Computed values

Formula	Space group	Theory	Energy spacing of the two uppermost valence bands [eV]
LiTlPbF6 (lithium thallium lead fluoride)	P312, no. 149	DFT-r2SCAN	1.47